formula; space group; case; functional; remark; total magnetization of the cell [Bohr magnetons]; largest atomic spin magnetic moment [Bohr magnetons]
Cu3P2O8; No. 146; arsenic on the phosphorus site (As_P) (site 1 of 2), substitution level 1/4; TASK; not the ground state; 5.993; 0.679
Y3CuSnS7; No. 173; phosphorus on the sulfur site (P_S) (site 1 of 3), substitution level 1/14; r2SCAN; doubtful: the moment doesn't fit the electron count, so bands are partly filled on this k-mesh; 0.817; 0.210